compound	space group	case	theory	remark	result
amorphous In-Ga oxide (In:Ga = 1:5)	-	In atom (with a share of the trapped electrons; neighbours O at 2.18, 2.18, 2.45 and 2.53 Å; nearest metal Ga at 2.67 Å; 3.57 Å from the defect) at interstitial H (charge -1; as a hydroxyl; nearest metals Ga at 2.5 Å, Ga at 2.5 Å, Ga at 2.7 Å, Ga at 3.0 Å and Ga at 3.1 Å)	LAK ΔSCF on r2SCAN geometries	not checked against measurements; a learned potential made the glass; metals trap two of the electrons, and in HSE06 such forms are almost never as stable as charge +1; includes a lasting rearrangement of the glass; without the cell's charged background, about 0.2 eV higher per unit of positive charge	In 3d chemical shift in binding energy, referenced to the average of all In sites in the defect-free film -0.50 eV
β-trisilicon tetranitride	-	Au in an interstitial position, charge -2, spin 1/2, about Cs symmetry, nucleus: Si with 4 N at 1.68 to 1.74 Å, 5.54 Å from the atom with the most spin	r2SCAN on HSE06 geometries	this charge is never the stable one	spin density integrated over the atom's Voronoi cell 0.005 electrons
hydroxylated wurtzite ZnO(0001), with 5.6 bridging OH per nm²	-	surface Zn atom (bonded to 4 O; 1.3 Å below the adsorbate-free surface's top heavy atom; one of 3 alike) beside reacted GaMe3 (split into C2H6Ga (on O) and CH3 (on Zn)), coverage 0.92 per nm²	r2SCAN ΔSCF on r2SCAN+rVV10 geometries	its lab check passed, but had no case like this; the slab has an unscreened polarization field; the slab's own field lowers the top's lines by roughly 0.2 eV against the substrate's; other products may be lower	EB(Zn 2p3/2) − EB(substrate Zn 2p3/2) 0.63 eV; initial-state contribution to the substrate-referenced zinc 2p3/2 binding-energy shift 0.45 eV
an O vacancy near the interface of amorphous Al2O3 on bixbyite In2O3(001)	-	1.9 Å into the amorphous Al2O3 from interface 2, at a site bonded to 3 Al	DFT-HSE06	one site in one model; one charge is only metastable; a lower structure may be missing; this method missed its lab check; includes rebonding	vertical level above valence band of bixbyite In2O3 (charge +1 to +2) 1.62 eV; Franck-Condon shift in the final state of the +1 → +2 charge transition 3.46 eV; ΔQ = (Σ mi ΔR_i²)^½ between charge states +2 and +1 11.1 amu^½ Å
hydrogen interstitial (H_i) in amorphous Ga₂O₃	-	180-atom supercell, sample 3	HISS	a learned potential made the glass; not checked against measurements	charge transition level ε(+1/-1) below the CBM using the lowest-energy site of each charge state (-1 state restricted to the hydride) 0.06 eV; Ec − E(+1/-1), lowest-energy site for each charge state 0.13 eV
reaction Ir(Me-amd)* → Ir* + Me-amd* on Ir(111)	-	Me-amd: N,N'-dimethylacetamidinate	rev-vdW-DF2	this method missed its lab check	forward activation barrier from the adsorbed reactant 0.58 eV
carborundum	F4̄3m	Li interstitial at the (111) intrinsic stacking fault, q = +1, with respect to the lowest-energy bulk site on the polar fault's low-energy side	HSE06 on r2SCAN geometries (VASP)	not checked against measurements; uncertain by about 0.01 eV from the potential step across the fault	site energy E_site for a position adjacent to 3 C and offset 1.4 Å from the middle of the fault toward the cation-polar face 0.258 eV; site energy E_site for a position adjacent to 4 C and offset 4.1 Å from the middle of the fault toward the cation-polar face 0.001 eV
single titanium solute atom on a substitutional site 5.4 Å below the (100) surface of copper	-	-	RPBE on rescaled rev-vdW-DF2 geometries	the same calculation in rev-vdW-DF2 missed its lab check on pure metals	reaction energy ΔE for host + Ti(s) → Ti-substituted host + Cu(s) 0.12 eV